{"formula": "MgCrO3", "sg": "R-3", "case": "(0001) surface, 9.1 Å film", "xc": "HSEsol", "largest single-site spin moment (m_max) [μB]": 1.962}
{"formula": "orthorhombic NaCdVO4", "sg": "Cmcm", "case": "substitutional chlorine on the oxygen site (2-fold site), 1 of 16 replaced", "xc": "DFT-r2SCAN", "remark": "doubtful: differences from other cells or methods may come from unequal k-meshes, smearings or other settings", "largest single-site spin moment (m_max) [μB]": 0.712}
{"formula": "ScMnRh6", "sg": "Pmmm", "xc": "HISS", "largest single-site spin moment (m_max) [μB]": 4.364}
{"formula": "orthorhombic RbNa5As2", "sg": "Immm", "case": "neutral arsenic monovacancy, periodic cell with 32 atoms", "xc": "DFT-r2SCAN", "largest single-site spin moment (m_max) [μB]": 0.047}
{"formula": "orthorhombic gadolinium sesquitelluride", "sg": "Pnma", "xc": "DFT-HSE06", "largest single-site spin moment (m_max) [μB]": 7.086}
{"formula": "perovskite ScVO3(001) surface", "case": "10.0-Å-thick slab", "xc": "r²SCAN+rVV10", "largest single-site spin moment (m_max) [μB]": 1.584}
{"formula": "triclinic VNCl4", "sg": "P-1", "case": "substitutional carbon on the nitrogen site, 1 of 6 replaced", "xc": "r²SCAN+rVV10", "remark": "doubtful: differences from other cells or methods may come from unequal k-meshes, smearings or other settings", "largest single-site spin moment (m_max) [μB]": 0.537}
{"formula": "Cr2Se2ClI", "sg": "Pmm2", "case": "sheet, 1 layer", "xc": "HSEsol", "largest single-site spin moment (m_max) [μB]": 3.136}